Crystal, Symmetry, System, Functional, Remark, Fault energy [mJ/m²]
C1 Si1, P63mc, "(0001) 1SSF(4,2), 6H, Zhdanov sequence towards the Si face, in-plane biaxial tension, strain 2%", HSE06 on r2SCAN geometries, not checked against measurements, 1.8
S1 Zn1, P63mc, deformation-type intrinsic stacking fault (I2) on (0001), PBEsol on r2SCAN geometries, -, -14.0
Al1 N1, P63mc, "(0001) I1 intrinsic stacking fault, p = 10×10²⁰ cm⁻³", HSE06 on r2SCAN geometries, not checked against measurements; the cell has little or no gap, 119
Ru, P63/mmc, "deformation-type intrinsic stacking fault (I2) on (0001), 3% tensile strain normal to the plane, including the work done against the constant normal stress", r²SCAN, not checked against measurements, 508
Ge, Fd-3m, "coherent (111) twin boundary, 2% in-plane biaxial compression", r²SCAN, not checked against measurements, 25.3
In1 Sb1, F-43m, "APB on (110), translated parallel to the fault from the ideal position, stretched 2% along both in-plane axes", r²SCAN, not checked against measurements, 207
O1 Zn1, P63mc, (0001) I1 intrinsic stacking fault, LDA on r2SCAN geometries, not checked against measurements, 25.6
AlAs, F-43m, "antiphase boundary on (110), after sliding sideways from the ideal structure, under 2% tensile biaxial strain in the plane", r²SCAN, not checked against measurements, 912
C, Fd-3m, "(111) intrinsic stacking fault, p = 2×10²⁰ cm⁻³", PBEsol on r2SCAN geometries, not checked against measurements, 247
Al1 Sb1, F-43m, "(110) APB with an in-plane rigid-body translation, after in-plane rigid-body translation from the ideal configuration", HSE06 on r2SCAN geometries, not checked against measurements, 513
N1 Sc1, Fm-3m, coherent twin on (111) whose composition plane is an anion layer, LDA on r2SCAN geometries, not checked against measurements, 1396
Al1 Ti1, P4/mmm, "coherent (111) twin boundary, 2% in-plane biaxial compression", r²SCAN, "not checked against measurements; a lower, probably false magnetic state was set aside", 98.4